Computed values

Formula  Symmetry  Method  Mean Bader charge (V) [e]  Mean Bader charge (Ni) [e]  Mean Bader charge (Sn) [e]
VNi$_6$Sn  P4/mmm  r2SCAN  1.16  -0.28  0.51